DFT results

Formula & Space group & Case & Functional & Remark & Surface energy [J m-2] \\
\hline
Ti$_{4}$MnBi$_{2}$ & I4/mcm, tetragonal & (110) surface plane, spin-unpolarized & DFT-r2SCAN & - & 0.8 \\
Cs$_{3}$Y$_{3}$HgCd$_{2}$Se$_{9}$ & Cmcm, orthorhombic & (011) surface plane & r²SCAN+rVV10 & - & 0.5 \\
WMo$_{7}$ & R-3m, rhombohedral & (01-15) surface plane & DFT-r2SCAN & - & 3.3 \\
LaY$_{17}$Ir$_{6}$O$_{36}$ & P1, triclinic & (001) surface plane & DFT-r2SCAN & - & 1.3 \\
ZrNbCo4 & F-43m & (311) surface & DFT-r2SCAN & - & 2.5 \\
AgGa$_{5}$Te$_{8}$ & P-42m, tetragonal & (001) surface plane & r²SCAN+rVV10 & may be polar & 0.4 \\
Zr$_{2}$CN & R-3m, rhombohedral & (10-14) surface plane & r²SCAN+rVV10 & - & 1.9 \\
Ba$_{3}$SnN & P4/mmm, tetragonal & (211) surface plane & DFT-r2SCAN & - & 0.4 \\